the transition state for diffusion of O into the TiN(100) surface, 1.4 O atoms/nm², between its most stable site on the surface and that up to 2.15 Å deep
functional: rev-vdW-DF2
height of the oxygen atom over the uppermost atoms of the pristine surface: 0.24 Å
minimum O–N interatomic distance: 1.50 Å
minimum O–Ti interatomic distance: 2.09 Å
atoms-in-molecules (AIM) charge of oxygen: -0.98 e

H/AlN(0001), with the reaction site excluded from the H coverage, reaction Al(CH3)3(g) + NH2* → NH(Al(CH3)2)* + CH4(g) (exchange with a surface group; the two bonds swap partners) at a surface Al atom, three-quarters of the surface atoms H-terminated, an adjacent Al among them, A = 1.00 nm² per cell
functional: ωB97M-V//r2SCAN+rVV10
remark: not checked against measurements; the surface rearranged as it relaxed
adsorption energy before reaction (negative if bound): -1.80 eV

gallium(III) nitride (GaN), H-P pair (H$_\text{i}$–P$_\text{N}$), spin state with total moment 1 μB for defect charge 0 and 0 μB for defect charge -1, metastable form of the defect at charge -1
functional: DFT-HSE06
remark: one charge is never the lowest (negative U); such values missed their lab check
full width at half maximum of the emission band at 0 K for hole capture at charge -1: 0.45 eV

ZrSi$_2$(s) formation via ZrCl$_4$(g) + 2 SiH$_3$CH$_3$(g) → ZrSi$_2$(s) + 2 CH$_4$(g) + 4 HCl(g)
functional: rev-vdW-DF2
remark: this method missed its lab check, putting depositions too far uphill
reaction energy without zero-point or thermal corrections: 2.58 eV
Gibbs reaction energy at 200 °C, all gases at 1 bar each: 1.10 eV
Gibbs reaction energy at 300 °C, all gases at 1 bar each: 0.78 eV
Gibbs reaction energy at 400 °C, all gases at 1 bar each: 0.47 eV

SiO2 on 3C-SiC(001), mean line of the regular O atoms inside the amorphous SiO2 in a stack
functional: r2SCAN ΔSCF on HSE06 geometries
remark: one small model of the interface
core-level O 1s binding energy (from the valence band maximum of 3C-SiC, calibrated to one measured line): 531.18 eV

amorphous Ga-Zn oxide (Ga:Zn = 2:1), O atom (bonded to 3 Ga; 3.55 Å from the defect) at interstitial H (charge -1; as H on metal; nearest metals Ga at 1.5 Å, Ga at 3.3 Å, Zn at 3.3 Å, Ga at 3.3 Å and Ga at 3.4 Å)
functional: DFT-r2SCAN
remark: such values missed their lab check; a learned potential made the glass; usually not the lowest form at this charge; includes a lasting rearrangement of the glass; the sign means little, as η is near 1
C_Q(¹⁷O): 4.77 MHz
electric-field-gradient (EFG) asymmetry η: 0.91

amorphous HfOF2, reaction Hf* + 4 F* + 4 SiBr4(g) → Hf vacancy + HfBr4(g) + 4 SiFBr3(g) at a top Hf atom (originally bonded to 6 F), 1.39 nm² cell
functional: HSE06-D3(BJ)//r2SCAN+rVV10
remark: r2SCAN+rVV10 missed its lab check on which materials etch; one site of one small amorphous model
overall reaction energy, normalized per atom removed: 1.34 eV

hexagonal ruthenium metal (Ru) in P6$_3$/mmc, #194, C-Cl pair, with C interstitial and Cl substituting off-center for Ru,, supercell of 96 sites, d(C–Cl) = 2.46 Å, no host neighbors in common, CN(C–Ru) = 5, CN(Cl–Ru) = 3
functional: DFT-r2SCAN
relaxation volume change ΔV$_{rel}$ on pairing: -1.1 Å³
max. displacement of a matrix atom: 0.18 Å
QTAIM atomic charge q(C): -0.75 e
shortest C-Ru interatomic distance: 1.98 Å
QTAIM atomic charge q(Cl): -0.45 e
shortest Cl-Ru interatomic distance: 2.19 Å

gallium(III) arsenide (GaAs), O-N pair (O$_\text{As}$–N$_\text{As}$), charge +1, Cs symmetry, local vibrational mode: the 2nd highest of 6
functional: DFT-r2SCAN
fraction of the mode's kinetic energy localized on the defect's N atom: 0.94
vibration angle of the defect's N atom from a ⟨110⟩ direction: 0 deg

amorphous In-Ga oxide (In:Ga = 1:5), Ga atom (bonded to 4 O; to 5 O without the defect; 2.79 Å from the defect) at an O vacancy with one H 2.9 Å away (charge -1; as H on metal; the missing O was bonded to 4 Ga; the metals nearest to the vacant site are Ga at 1.4 Å, Ga at 1.5 Å, Ga at 2.4 Å, Ga at 3.5 Å and Ga at 3.8 Å)
functional: DFT-r2SCAN
remark: such values missed their lab check; a learned potential made the glass; metals trap two of the electrons, and in HSE06 such forms are almost never as stable as charge +1
⁷¹Ga C_Q: 15.3 MHz
electric-field-gradient (EFG) asymmetry η: 0.46

monoclinic zirconium oxide, Hf-Ge pair (Hf$_\text{Zr}$–Ge$_\text{Zr}$), charge +1, spin 1/2, about C1 symmetry, nucleus: O with 1 Ge at 1.92 Å, 1 Hf at 2.26 Å and 2 Zr at 2.28 to 2.79 Å, 2.46 Å from the atom with the most spin
functional: DFT-HSE06
isotropic hyperfine parameter a for ¹⁷O: -17.2 MHz
anisotropic ¹⁷O hyperfine coupling constant b (A∥ = a + 2b): -17.1 MHz
¹⁷O quadrupole coupling constant: -4.55 MHz
EFG asymmetry (V$_{xx}$ − V$_{yy}$)/V$_{zz}$: 0.68
∫(ρ↑ − ρ↓) dV over the atom's Voronoi cell: 0.100 electrons
s-projected spin magnetization within the atom's PAW sphere: 0.003 electrons

a-SiO$_2$ with a free-OH surface coverage of 1.4 groups/nm², etch step (*O)3Si(OH) + HF(g) → (*O)2SiF(OH) + *OH (HF breaking the Si-O back bond, with a neighbouring group of the surface as the proton's relay), Si site with initial Si-O bond lengths of 1.62, 1.64, 1.64 and 1.66 Å, cleavage of the 1.64 Å bond, 1.45 nm² surface cell
functional: r2SCAN+rVV10
remark: not checked against measurements; one patch of a glass that a learned potential made; one site of one small amorphous model; the surface is metastable, as it has a lower form
reactant adsorption energy (negative if bound): -0.65 eV
ΔE$_r$ for the best of the sites examined (separated reactants to product): -2.32 eV